PBEsol+U run on Sr2FeRuO6 (space group Fm-3m) finished: atomic volume = 12.0 Å³ per atom